amorphous SiO₂ surface with an OH density of 4.1 nm⁻², reaction C4H12NSi* + H2O → C4H13NOSi + H* at a full inhibitor layer of bis(dimethylamino)dimethylsilane (bound by SiMe2(NMe2)2 + H* → SiC4H12N* + C2H7N; 2.1 per nm²), 1.45 nm² cell, gas at 10 Pa by transition-state theory on ωB97M-V//r2SCAN+rVV10 (remark: r2SCAN+rVV10 missed its lab check on layers' densities and losses; one patch of a glass that a learned potential made; the slab has a lower form) -> Arrhenius activation energy of the reaction from the adsorbed state at 250 °C 1.56 eV, log10 of the forward rate constant from the adsorbed state (s⁻¹) at 250 °C -2.7, log kb (base 10, backward reaction, s⁻¹) at 250 °C 1.1, log10 of the desorption rate constant of the gaseous product in s⁻¹ at 250 °C 12.3, log10 of the fraction of impinging molecules that react at 250 °C -14.9